Computed values

Q: What does transition-state theory on CCSD(T)//PBE0-D3(BJ) give for the gas-phase reaction FeCp2 + H2O → FeCp(OH) + CpH (remark: not checked against measurements; a large T1 diagnostic; the products need a change of spin; the barrier from the reactants' complex may be much higher)?
A: The log10 of the rate per molecule in s⁻¹ at a co-reactant partial pressure of 100 Pa and 200 °C is -24.3.

Q: What does r2SCAN give for Pt_{Sn} in rutile SnO₂ [P4₂/mnm, No. 136] (net spin 1 μB at charge +1 and 0 μB at charge 0) (remark: such values missed their lab check)?
A: The luminescence band width at 0 K for capture of an electron by the defect with charge +1 is 0.46 eV.

Q: What does r²SCAN+rVV10//rev-vdW-DF2 give for TiCpCl3 adsorbed on Al-terminated γ-TiAl(110) precovered with 7.3 Cl per nm² (1.37 nm² cell) (remark: the same calculation in rev-vdW-DF2 missed its lab check on clean surfaces; the surface itself rearranges; the energy of spin polarization is rev-vdW-DF2's; the layer rearranges into a lower form than its reference; the search may have missed a lower arrangement of the layer; may include a further rebuilding of the surface; the layer is metastable; the slab's lower magnetic state isn't used)?
A: The E_ads (negative if bound) is -1.12 eV and the adsorption energy relative to that on the clean surface (positive = destabilized) is -0.21 eV.

Q: What does r2SCAN give for W at the Σ17 (410) symmetric tilt grain boundary ([001] tilt axis) in fcc Cu (substituting for Cu 2.2 Å from the boundary plane, one solute atom per 0.79 nm²) (remark: this method missed its lab check)?
A: The E_seg relative to a substitutional site in bulk Cu (negative if bound) is -0.23 eV.

Task: estimate the r2SCAN result for an O atom (bonded to 3 In; 3.08 Å from the defect) at an O vacancy with one H 3.7 Å away (charge -1; as H on metal; the missing O was bonded to 4 In; the metals nearest to the vacant site are Ga at 1.7 Å, In at 1.7 Å, In at 1.8 Å, In at 3.2 Å and Zn at 3.6 Å) in non-crystalline In–Ga–Zn oxide with [In]:[Ga]:[Zn] = 4:1:1 (remark: such values missed their lab check; a learned potential made the glass; it may ionize in a larger cell; metals trap two of the electrons, and in HSE06 such forms are almost never as stable as charge +1).
Answer: ¹⁷O quadrupole coupling constant (C_Q) 4.25 MHz and η (EFG) 0.25

Q: What does HSE06-D3(BJ)//r²SCAN+rVV10 give for the reaction Ga(C2H5)* + F* + Zn(C2H5)2(g) → Ga(C2H5)2* + ZnF(C2H5)(g) at a top Ga atom (originally bonded to 5 F) on GaF₃ in amorphous form (1.39 nm² cell) (remark: not checked against measurements; a state may be metastable; one site of one small amorphous model)?
A: The reaction energy of ligand uptake is 0.59 eV.

Task: estimate the PBEsol on HSE06 geometries result for the (Si_{Zr} + Nb_{Zr}) complex in monoclinic ZrO₂ [P2₁/c, No. 14] (charge -1, spin 1, about C1 symmetry, nucleus: Zr with 7 O at 2.07 to 2.26 Å, 3.45 Å from the atom with the most spin).
Answer: ∫(ρ↑ − ρ↓) dV over the atom's Voronoi cell 0.016 electrons

Task: estimate the RPBE ΔSCF on r²SCAN+rVV10 geometries result for a C atom (in C12H33HfN4, which has no bond to the surface; bonded to 3 H and C; one of 4 alike) of reacted Hf(NEtMe)4 (turned into C12H33HfN4 (with H from the slab, with no bond to the surface)) on (0001) surface of ruthenium with every fcc hollow occupied by one hydrogen atom (coverage 0.63 per nm²) (remark: not checked against measurements; other products may be lower; the hole is probably overscreened in this small cell).
Answer: core-level C 1s binding-energy shift (relative to C bonded to 3 H and C in gaseous Hf(NEtMe)4, after adding the adsorbate-free surface's work function) 0.28 eV

Q: What does LAK on r²SCAN geometries give for an O atom (bonded to 1 In and 3 Zn; 3.68 Å from the defect) at interstitial H (charge +1; as a hydroxyl; nearest metals Zn at 2.2 Å, In at 2.5 Å, In at 2.7 Å, Zn at 2.8 Å and Zn at 2.9 Å) in amorphous In-Zn oxide (In:Zn = 1:2) (remark: such values missed their lab check; a learned potential made the glass)?
A: The ¹⁷O quadrupole coupling constant (C_Q) is -2.86 MHz.

Q: What does HSE06 on r²SCAN geometries give for an In atom (bonded to 6 O; 2.85 Å from the defect) at interstitial H (charge +1; as a hydroxyl; nearest metals In at 2.5 Å, Ga at 2.6 Å, In at 2.6 Å, Ga at 2.8 Å and In at 2.8 Å) in amorphous indium-gallium oxide (2:1 In:Ga) (remark: such values missed their lab check, which had only other elements; a learned potential made the glass; the sign means little, as η is near 1)?
A: The quadrupole coupling constant C_Q of ¹¹⁵In is -241 MHz.

Q: What does HSE06 on r²SCAN geometries give for a Ga atom (neighbours O at 1.84, 1.86 and 1.87 Å; nearest metal Zn at 2.92 Å; 1.92 Å from the defect) with the most spin in its sphere at an O vacancy holding one H (charge 0; as H on metal; the missing O was bonded to 1 In and 2 Ga; nearest metals Ga at 1.7 Å, Ga at 1.9 Å, In at 2.4 Å, Ga at 3.4 Å and Zn at 3.5 Å) in amorphous In-Ga-Zn oxide (In:Ga:Zn = 1:4:1) (remark: not checked against measurements; a learned potential made the glass; it may ionize in a larger cell; this method's Ga and In couplings were 30 to 70% too small in two measured radicals; the isotropic part lacks core polarization; this form is never the stable one in HSE06)?
A: The isotropic component of the ⁶⁹Ga hyperfine coupling tensor is 3087 MHz, the ⁶⁹Ga hyperfine tensor principal component with the smallest absolute value is 3010 MHz, the intermediate-magnitude principal value of the ⁶⁹Ga hyperfine tensor is 3011 MHz and the ⁶⁹Ga HFC tensor principal value of greatest magnitude is 3241 MHz.

Task: estimate the RPBE//rev-vdW-DF2 result for BH₃* → BH₂* + H* on Mo(110) precovered with 6.2 I/nm² (1.12 nm² cell).
Answer: energy barrier for the surface reaction from the adsorbed initial state 0.15 eV, reverse barrier height, E_b,rev, from products at infinite separation on the surface 0.50 eV and E_TS(covered) − E_TS(clean), both relative to the gas phase 0.98 eV

Task: estimate the LDA result for BaZrO₃ perovskite (1 Zr_Ba + 1 Ba vacancy per 8 f.u.) (lowest arrangement found, stress-free, space group Pmm2, pseudocubic axes a ≤ b ≤ c) (remark: the same calculation in r2SCAN+rVV10 missed its lab check; the cell is polar, so this may be a frozen ferroelectric's response).
Answer: a-axis soft-mode frequency 233 1/cm, soft-mode frequency (E ∥ b) 91 1/cm, soft-mode frequency ω_s in the c direction 61 1/cm, fraction of the a-axis ionic permittivity due to the soft mode 0.27, fraction of the b-axis ionic permittivity due to the soft mode 0.14 and proportion of the ionic dielectric response along c arising from the soft phonon 0.18

Q: What does LAK on r²SCAN geometries give for an O atom (bonded to 4 In at 2.10 to 2.19 Å) in amorphous indium-zinc oxide (2:1 In:Zn) (defect-free, quenched sample 7) (remark: such values missed their lab check; a learned potential made the glass)?
A: The ¹⁷O quadrupole coupling constant (C_Q) is 1.48 MHz.

Task: estimate the collision-limit rate theory on ωB97M-V//ωB97X-D3(BJ) result for the vapor-phase conversion of SnHCl and BH₃ into SnH₂ and BH₂Cl by exchange of ligands (remark: not checked against measurements; no saddle was found, and the real rate may be far lower; the pair may be trapped as a complex).
Answer: upper bound on log10(k_∞/cm³ molecule⁻¹ s⁻¹) at 100 °C -14.2, upper bound on log10(k_∞/cm³ molecule⁻¹ s⁻¹) at 200 °C -13.1, upper bound on log10(k_∞/cm³ molecule⁻¹ s⁻¹) at 300 °C -12.4 and upper bound on log10(k_∞/cm³ molecule⁻¹ s⁻¹) at 400 °C -11.9

Task: estimate the r2SCAN result for an O vacancy with added H near the interface of monoclinic HfO₂(001) on amorphous SiO₂ (0.2 Å into the monoclinic HfO2 from interface 1) (remark: one site in one model; the defect moves or rebonds away from this site; includes a wider rearrangement of the stack; its depth differs with its charge; not checked against measurements).
Answer: detachment energy of hydrogen as a free atom, with the charge state staying at +1 4.46 eV and detachment energy of hydrogen as a free atom, with the charge state staying at 0 2.06 eV

Q: What does LAK on r²SCAN geometries give for MgZnO2 (Pmc21) with Ce on 3.12% of the Zn sites (6.6×10²⁰ cm⁻³) (ordered alloy, periodic array of neutral dopants, at the undoped r2SCAN lattice, no spin-orbit coupling) (remark: not checked against measurements; one dopant per cell can't show mixed charge states)?
A: The free electrons per dopant is 1.

Task: estimate the rev-vdW-DF2 result for the reaction Ru(EtCp)2(g) + Al(CH3)3(g) → RuAl(s) + 14/3 CH3CCH(g) + 11/12 C2H4(g) + 7/6 CH4(g) (remark: this method missed its lab check, putting depositions too far uphill).
Answer: electronic contribution to the reaction energy 7.33 eV, reaction free energy at 200 °C with each gas at 1 bar 3.16 eV, reaction free energy at 300 °C with each gas at 1 bar 2.38 eV and reaction free energy at 400 °C with each gas at 1 bar 1.60 eV

Task: estimate the rev-vdW-DF2//r²SCAN+rVV10 result for AlEt3 adsorbed on Si(100)-(2×1), with one F on each dimer atom (coverage 0.85 per nm², intact) (remark: not checked against measurements; counts from the monomer, though the vapour can be largely dimers; at best metastable, as a reacted form is lower in r2SCAN+rVV10).
Answer: adsorption energy E_ads (negative = exothermic) -0.59 eV

Task: estimate the LDA result for bilayer WSi₂N₄ in the parallel AbBcBbA BcCaCcB configuration (at -2% biaxial strain, sites lettered from the bottom, anions in capitals) (remark: not checked against measurements).
Answer: d_int (distance between the layers' facing atomic planes) 3.014 Å, potential step (top vacuum minus bottom vacuum) 107.1 mV, wavenumber of the rigid-layer shear mode 12.9 1/cm, rigid-layer compressional mode frequency 22.7 1/cm and ⟨φ⟩_top − ⟨φ⟩_bottom (layer averages of the electrostatic potential at the atoms) 104.4 mV

Task: estimate the LAK with a full core hole on r²SCAN geometries result for an O atom (neighbours Ga at 1.82 Å (which has 4 O), Ga at 1.83 Å (4 O), Zn at 2.01 Å (5 O)) in amorphous gallium-zinc oxide (2:1 Ga:Zn) (defect-free, quenched sample 7, 1 eV broadening, energy scale calibrated to ZnO's measured peak) (remark: not checked against measurements; a learned potential made the glass).
Answer: O K-edge XAS peak cross-section (1st of 2 peaks) 1.08 Mb and O K-edge XANES peak height (absolute cross section, 2nd of 2 peaks) 0.39 Mb

Task: estimate the r²SCAN on HSE06 geometries result for the (Kᵢ + Mg_{Si}) complex in α-quartz SiO₂ [P3₂21, No. 154] (charge 0, spin 1/2, about C1 symmetry, nucleus: O with 1 Si at 1.63 Å and 1 Mg at 1.88 Å, with the most spin) (remark: HSE06, which gave the structure, may spread the hole too far).
Answer: ¹⁷O quadrupole coupling constant -8.38 MHz and ∫(ρ↑ − ρ↓) dV over the atom's Voronoi cell 0.551 electrons

Q: What does r²SCAN+rVV10 give for tetragonal (P42/nmc) HfO2 with Y on 3.12% of the cation sites and P on 3.12% of the cation sites (stress-free, one quasi-random Hf30YPO64 cell) (remark: this method missed its lab check; the tetragonal cell is distorted, and is tetragonal only on average; the cell is held, and may deform if free)?
A: The mean static dielectric constant at fixed strain is 41.1, the minimum principal value of the static relative permittivity tensor at fixed strain is 22.3, the intermediate principal value of the clamped static dielectric tensor is 47.9 and the largest principal low-frequency dielectric constant, clamped (fixed strain) is 53.1.

Q: What does r²SCAN+rVV10 give for the etch step (*N)2(*NH)Si(OH) + H2O(g) + NH3(g) → (*N)2Si(OH)2···*NH2 + NH3(g) (H2O adding across the Si-N back bond (to *NH), with NH3 as the proton's relay) on β-Si₃N₄(0001) with 6.0 × 10¹⁴ NH₂/cm² and 6.0 × 10¹⁴ NH/cm² (1.50 nm² cell)?
A: The zero-point vibrational energy (ZPVE) correction to the coadsorption energy of the two unreacted molecules is 0.16 eV and the ΔZPE of reaction (isolated reactants to isolated products) is 0.15 eV.